Simulation summary

silicon dangling bond back-bonded to three carbon atoms near the interface of SiO$_2$ on the polar basal faces of 4H-SiC (model #3), 0.7 Å into the 4H-SiC from interface 1, the Si face, (0001), of 4H-SiC against SiO2 by HSE (remark: one site in one model; this method failed its lab check) → E(+1/0) − E$_V$ in terms of the 4H-SiC valence band edge 1.54 eV, E$_C$ − E(+1/0) for 4H-SiC 1.59 eV, ε(+1/0) − E$_{VBM}$, a-SiO$_2$ 4.06 eV, (+1/0) charge transition level below the CBM of amorphous SiO$_2$ 3.41 eV, E(0/-1) − E$_V$ in terms of the 4H-SiC valence band edge 2.84 eV, E$_C$ − E(0/-1) for 4H-SiC 0.30 eV